compound  symmetry  functional  remark  highest phonon wavenumber at q = 0 (without LO–TO splitting) [cm⁻¹]
tetragonal Sc2Pt4Cu2B  I4/mmm  PBEsol  without LO-TO splitting  633